Computed values

crystal; case; theory; remark; zero phonon line (hole capture at charge -1) [eV]; relaxation energy (hole capture at charge -1) [eV]; emission peak if radiative (hole capture at charge -1) [eV]; emission width at 300 K (hole capture at charge -1) [eV]
delafossite CuRhO2; F(O); r2SCAN with HSE06 band edges; further charges may be stable; 1.14; 0.01; 1.13; 0.05